First-principles data

When the gallium-sulfur pair (GaAl–SN) in w-AlN (charge 0, spin 1/2, about Cs symmetry, nucleus: N with 3 Al at 1.85 to 1.89 Å and 1 Ga at 1.96 Å, 1.96 Å from the atom with the most spin, mean of 2 alike) is calculated with HSE06, the ¹⁴N isotropic hyperfine coupling constant is 48.6 MHz, the axial part b of the ¹⁴N hyperfine interaction (A∥ = a_iso + 2b) is 3.95 MHz, the e²Qq/h (¹⁴N) is 0.94 MHz, the η is 0.38, the spin-up minus spin-down electron count in the atom's Voronoi cell is 0.091 electrons and the atomic s spin population ρ_s (PAW sphere) is 0.016 electrons.